First-principles data

HSE06-D3//r2SCAN+rVV10 run on HF adsorbed on bare amorphous HfO2, coverage 0.84 per nm², intact (remark: not checked against measurements; one small patch, and a learned potential made the glass; at best metastable, as a reacted form is lower in r2SCAN+rVV10) finished: binding energy to the surface (negative if bound) = -0.70 eV
ωB97M-V//ωB97X-D3(BJ) run on gas-phase dissociation Ti(SiCl3)Cl3⁺ (rearranged) → TiCl3⁺ + SiCl3 (remark: not checked against measurements) finished: fragmentation energy at 0 K = 3.43 eV
LAK + Boltzmann transport with a constant mean free path run on Ta3Sn in Pm-3n, geometry optimized at the r²SCAN level (remark: the same calculation in r2SCAN missed its lab check) finished: ordinary RH (295 K, B → 0) = 3.50 ×10⁻¹⁰ m³/C
HSE06 on r2SCAN geometries run on amorphous In-Ga-Zn oxide (In:Ga:Zn = 10:1:1), H atom (of a hydroxyl; nearest O at 0.990 and 1.57 Å; its O has In at 2.08 Å (which has 5 O), In at 2.20 Å (6 O), In at 2.58 Å (7 O)) at interstitial H (charge -1; as a hydroxyl; nearest metals In at 2.6 Å, In at 2.7 Å, In at 2.7 Å, In at 2.8 Å and In at 2.9 Å) (remark: such values missed their lab check, which had only other elements; a learned potential made the glass; it may ionize in a larger cell; metals trap two of the electrons, and in HSE06 such forms are almost never as stable as charge +1) finished: quadrupolar coupling C_Q(²H) = 0.208 MHz, η (EFG) = 0.01
LAK ΔSCF on r2SCAN geometries run on amorphous oxide with a metal composition of In:Ga:Zn = 2:1:3, O atom (of those within 4 Å) whose 1s level changes most at an O vacancy holding one H (charge -1; with two electrons trapped on metals) (remark: not checked against measurements; a learned potential made the glass; without the cell's charged background, about 0.2 eV higher per unit of positive charge; some sites may ionize in a larger cell; some sites include a lasting rearrangement of the glass; most sites are probably less stable than at charge +1) finished: avg. ΔBE(O 1s) (6 sites, vs. mean O BE of the defect-free film) = -0.27 eV, O 1s core-level binding energy shift relative to the O average in the defect-free film (minimum over 6 sites) = -0.94 eV, O 1s BE shift vs. the defect-free film's O mean (highest of 6 sites) = 0.30 eV
optB88-vdW//rev-vdW-DF2 run on surface reaction cyclo[CCCCH(O)CH](a) → CCHCH(O)CC(a) on the Ru(10-15) facet (remark: the same calculation in rev-vdW-DF2 missed its lab check) finished: activation energy from the adsorbed reactant = 0.72 eV
r2SCAN-D4//PBE0-D3(BJ) run on gas-phase reaction HfCp2F2 → HfCp2F + F (remark: not checked against measurements) finished: bond dissociation enthalpy (BDE) at 298 K = 603.7 kJ/mol
DD-PBE0 on HSE06 geometries run on zinc-blende boron nitride, substitutional O on the N site (ON), charge 0, spin 1/2, about Td symmetry, nucleus: N with 4 B at 1.56 to 1.57 Å, 2.98 Å from the atom with the most spin, mean of 6 alike (remark: this charge is never the stable one; may not be the lowest state of this charge; not fully relaxed; the cell is far too small for this state) finished: isotropic hyperfine parameter A_iso of ¹⁴N = 14.6 MHz, nitrogen-14 anisotropic hyperfine parameter (A∥ − a)/2 = -0.02 MHz, quadrupolar coupling constant CQ for nitrogen-14 = -0.03 MHz, net spin within the atom's Voronoi cell = 0.004 electrons
r2SCAN+rVV10 run on planar-constrained hexagonal h-Al0.75Sc0.25N with 16.7% of the cations replaced by Y, wz (0001) in-plane lattice, ε∥ = 0%, 1 SQS, Al28Sc12Y8N48 (remark: not checked against measurements) finished: a-axis lattice parameter = 3.352 angstrom, c-axis lattice constant = 4.654 angstrom
r2SCAN+rVV10 run on vitreous Hf2Si2O5N2, reaction Hf-N + H2O → Hf-OH + H-N of one molecule with one Hf-N bond, at one 2.12 Å bond picked as typical, with the attacked Hf bonded to 3 O and 2 N, and the leaving N to 1 Si and 2 Hf at angles of 99° and 135° to the bond, before the molecule comes (remark: a learned potential made the glass) finished: Bader charge on the attacked Hf atom = 2.54 e, QTAIM charge of the leaving N atom = -1.91 e
DD-RSH-CAM run on 3C-SiC in F-43m, Er on Si's site (remark: this method missed its lab check; 4f levels left out) finished: transition level ε(0/1+) measured from the VBM = 0.51 eV, donor ionization energy (0/1+) = 1.93 eV, acceptor ionization energy (1-/0) = 1.08 eV, transition level ε(1-/0) measured down from the CBM = 1.37 eV; vs lab value: SiC (4H, P63mc): defect level above the valence band 0.75 eV (for Er, donor, DLTS); SiC (6H, P63mc): defect level above the valence band 0.78 eV (for Er, donor, DLTS)
r2SCAN-D4//ωB97X-D3(BJ) run on the gas-phase ion-pair formation e⁻ + aniline → C6H6N⁺ (SMILES [NH]c1ccccc1) + H⁻ + e⁻ (remark: not checked against measurements) finished: thermodynamic threshold energy at 0 K = 11.17 eV
RPBE run on dangling bond on an N atom bonded to three Ga, near the Al₂SiO₅–GaN(0001) interface, 1.1 Å into the GaN from interface 2, the N face, (000-1), of GaN against Al2SiO5, total charge 0, reaction: N• + H2 → N-H + H (remark: one path at one site in one model; the start was held apart, and is no minimum; a doubtful saddle; no saddle lies above both ends; the released atom ends up bonded, not free; not checked against measurements) finished: energy barrier from the initial state to the transition state = 0.00 eV
r2SCAN+rVV10 run on Zn and Zr co-doped wurtzite AlN (8.33% and 8.33% of cation sites, respectively), (0001) film, +1% epitaxial strain, one Al40Zn4Zr4N48 SQS supercell, single-domain state (remark: this method missed its lab check) finished: effective piezoelectric coefficient d33,f of a clamped film along the film normal = 6.69 pm/V
r2SCAN run on amorphous InGaZnO4 with a low mass density of 4.75 g cm⁻³, O atom (bonded to 1 In, 1 Ga and 1 Zn; 3.65 Å from the defect) at interstitial H (charge -1; as a hydroxyl; nearest metals Zn at 2.5 Å, Zn at 2.5 Å, Zn at 3.2 Å, Ga at 3.6 Å and In at 3.6 Å) (remark: such values missed their lab check; a learned potential made the glass; metals trap two of the electrons, and in HSE06 such forms are almost never as stable as charge +1) finished: oxygen-17 quadrupolar coupling C_Q = 4.22 MHz, η (EFG) = 0.25
rev-vdW-DF2 run on Al(CH3CH(CH2)CH3)2Br adsorbed on the Al-terminated γ-TiAl(110) surface (remark: some starts fell apart, so it may be short-lived) finished: max. C-C bond length (adsorbate) = 1.55 angstrom
LAK on r2SCAN geometries run on amorphous In-Ga-Zn oxide (In:Ga:Zn = 1:3:6), H atom (neighbours Zn at 1.72 Å (which has 3 O), Zn at 1.76 Å (3 O); nearest O at 2.48 and 2.79 Å) at an O vacancy holding two H (charge +1; as two H on metals; the missing O was bonded to 4 Zn; nearest metals Zn at 1.8 Å, Zn at 2.1 Å, Zn at 2.5 Å, Zn at 2.8 Å and Ga at 3.4 Å) (remark: a learned potential made the glass; the structure isn't a minimum in HSE06; this form is never the stable one in HSE06) finished: s-orbital spin population in the atom's PAW sphere = 0.077 electrons
LAK on r2SCAN geometries run on a-InGaO (In:Ga = 1:5), O atom (bonded to 3 Ga; 3.74 Å from the defect) at interstitial H (charge +1; as a hydroxyl; nearest metals Ga at 2.5 Å, Ga at 2.5 Å, Ga at 2.7 Å, Ga at 2.8 Å and Ga at 3.1 Å) (remark: such values missed their lab check; a learned potential made the glass) finished: oxygen-17 quadrupolar coupling C_Q = 5.58 MHz
ωB97M-V//ωB97X-D3(BJ) run on gaseous RuF2Cl⁺, quintet, cation of: chlorodifluororuthenium (remark: a ground state's spin is unsure) finished: relative electronic energy of the triplet (quintet = 0) = 0.03 eV
r2SCAN+rVV10 run on Sn(OtBu)4 adsorbed on hydroxylated α-Al2O3(0001), with 15.3 bridging OH per nm², molecular adsorption, coverage 0.73 nm⁻² finished: surface distortion energy = 0.01 eV, adsorbate distortion energy = 0.10 eV, E_int between the deformed adsorbate and surface = -1.03 eV, ΔEc,nl on adsorption (nonlocal dispersion term) = -0.75 eV
DD-PBE0 on HSE06 geometries run on silicon, substitutional Fe (FeSi), charge 0, spin 2, about Cs symmetry, nucleus: Si with 3 Si at 2.34 to 2.36 Å and 1 Fe at 2.44 Å, 2.44 Å from the atom with the most spin finished: net spin within the atom's Voronoi cell = -0.035 electrons
PBE0-D3(BJ)//ωB97X-D3(BJ) run on electron-attachment-induced dissociation of gaseous GeBr into Br⁻ and a neutral germanium atom (remark: not checked against measurements; an atom's spin-orbit lowering may be too small) finished: thermodynamic threshold energy at 0 K = 0.31 eV
r2SCAN+rVV10 run on clean Ge(001)-2×1 with +1.5% in-plane biaxial strain, reaction BH3(g) → BH2* + H* (dissociative adsorption) at the two atoms of one dimer (bare Ge and bare Ge), 2.64 nm² slab cell (remark: other bonds change too) finished: d(B-Ge) of the new bond, product = 1.99 angstrom, d(H-Ge) of the new bond, product = 1.55 angstrom
r2SCAN+rVV10//rev-vdW-DF2 run on reaction C2H5* + O* → CH3CH* + OH* on the Rh(211) surface (remark: the same calculation in rev-vdW-DF2 missed its lab check; the slab's lower magnetic state isn't used) finished: ETS − EIS, with the reactants adsorbed separately as the initial state = 1.13 eV